Computed values

r2SCAN predicts that Ga2AlInS6 in R3 has a hole conductivity effective mass (directional harmonic mean) of 0.624 mₑ.
PBEsol gives Li3AlGa2O6 in C2/m (remark: doubtful) a hole conductivity effective mass (directional harmonic mean) of 0.892 mₑ.
optB88-vdW predicts that GeSb2S2Te2 in R3m has a hole conductivity effective mass (directional harmonic mean) of 0.288 mₑ, a Voigt–Reuss–Hill shear modulus of 19.26 GPa, a Young's modulus E in the Hill approximation of 49.78 GPa, a single-crystal elastic constant C11 of 78.43 GPa and a single-crystal elastic constant C12 of 27.91 GPa.
PBEsol gives Ba2CaPbTi4O12 in I4mm (remark: doubtful) a hole conductivity effective mass (directional harmonic mean) of 1.623 mₑ.
PBE predicts that Y2ScGaAlN5 in Cm has a hole conductivity effective mass (directional harmonic mean) of 0.509 mₑ.
r2SCAN gives LiSbO2 in P4mm a hole conductivity effective mass (directional harmonic mean) of 0.997 mₑ.
PBE gives Y2In2AlN5 in Imm2 (remark: doubtful) a hole conductivity effective mass (directional harmonic mean) of 0.563 mₑ.
PBEsol+D3 predicts that In2SeS in P-3m1 has a hole conductivity effective mass (directional harmonic mean) of 0.160 mₑ.
PBE predicts that W3MoSeS5Te2 in Pm has a hole conductivity effective mass (directional harmonic mean) of 0.934 mₑ.
LDA+SOC gives InGaTe5 in I-4 a hole conductivity effective mass (directional harmonic mean) of 0.308 mₑ.
PBEsol predicts that B8P3N5 in Cm has a hole conductivity effective mass (directional harmonic mean) of 0.318 mₑ and an E_mix (ref. BN and BP, both P63mc) of 474.9 meV per atom.
PBE predicts that In5GaP6 in P31m has a hole conductivity effective mass (directional harmonic mean) of 0.145 mₑ, a Voigt–Reuss–Hill shear modulus of 33.30 GPa, a Young's modulus E in the Hill approximation of 84.66 GPa, a maximum zone-centre phonon frequency ω_max of the modelled cell of 331.1 cm⁻¹, an E_mix (ref. GaP and InP, both P63mc) of 7.126 meV per atom and an isotropic Poisson ratio (VRH) of 0.271.
r²SCAN+D3(BJ) gives a nanosheet of InSbSeTe2 in R3m (3-layer) a hole conductivity effective mass (directional harmonic mean) of 0.601 mₑ.
r2SCAN gives Cu3TaSeS3 in R3m a hole conductivity effective mass (directional harmonic mean) of 0.727 mₑ.
rSCAN predicts that Li8Ge2SO7 in Pm (remark: doubtful) has a hole conductivity effective mass (directional harmonic mean) of 1.663 mₑ.
PBE predicts that Cd3Zn2S3TeSe in P1 has a hole conductivity effective mass (directional harmonic mean) of 0.291 mₑ.
r²SCAN+D3(BJ)-ATM gives Hf3SSe5 in Cm a hole conductivity effective mass (directional harmonic mean) of 0.341 mₑ.
rSCAN predicts that Al3GaP4 in P-43m has a hole conductivity effective mass (directional harmonic mean) of 0.329 mₑ.
BLYP gives MgCd4ZnSe5S in Pm a hole conductivity effective mass (directional harmonic mean) of 0.290 mₑ.
PBEsol gives Cd2ZnHgTe4 in Cm a hole conductivity effective mass (directional harmonic mean) of 0.076 mₑ, a Voigt–Reuss–Hill shear modulus of 15.93 GPa, a Young's modulus E in the Hill approximation of 42.58 GPa, a maximum zone-centre phonon frequency ω_max of the modelled cell of 174.0 cm⁻¹, an E_mix (ref. CdHgTe2 and CdZnTe2, both Cm) of 4.771 meV per atom and an isotropic Poisson ratio (VRH) of 0.336.
revTPSS predicts that In3Ga2AlP6 in Pm has a hole conductivity effective mass (directional harmonic mean) of 0.191 mₑ.
r²SCAN+rVV10 gives PbBi2Se4 in R-3m a hole conductivity effective mass (directional harmonic mean) of 0.201 mₑ.
LAK gives Cs3As2I9 in P-3m1 (remark: doubtful) a hole conductivity effective mass (directional harmonic mean) of 1.257 mₑ.
PBEsol predicts that CaH2GeO4 in I-42d has a hole conductivity effective mass (directional harmonic mean) of 2.567 mₑ.
PBEsol predicts that Ag4Zn2Si2S7O in P1 (remark: doubtful) has a hole conductivity effective mass (directional harmonic mean) of 1.575 mₑ.
r2SCAN gives Cd6S5Te in P1 (remark: doubtful) a hole conductivity effective mass (directional harmonic mean) of 0.400 mₑ.
rSCAN gives WMoTe4 in Pmma (remark: doubtful) a hole conductivity effective mass (directional harmonic mean) of 0.599 mₑ.
PBEsol predicts that Sc2AlGaN4 in Cm has a hole conductivity effective mass (directional harmonic mean) of 0.420 mₑ.
PBEsol gives HfMoO5 in Cm a hole conductivity effective mass (directional harmonic mean) of 4.044 mₑ.
PBE predicts that Ti3Pt3Ge2Si in P3m1 has a hole conductivity effective mass (directional harmonic mean) of 0.688 mₑ, a Voigt–Reuss–Hill shear modulus of 61.93 GPa, a Young's modulus E in the Hill approximation of 164.1 GPa, a single-crystal elastic constant C11 of 252.0 GPa and a single-crystal elastic constant C12 of 115.4 GPa.
PBEsol gives Y3LuNi4Sb4 in P-43m (remark: doubtful: the gap is so narrow that the bands may be inverted) a hole conductivity effective mass (directional harmonic mean) of 0.252 mₑ.
PBE gives CsRbLu2Se4 in C2/m a hole conductivity effective mass (directional harmonic mean) of 0.401 mₑ, a Voigt–Reuss–Hill shear modulus of 22.56 GPa and a Young's modulus E in the Hill approximation of 56.07 GPa.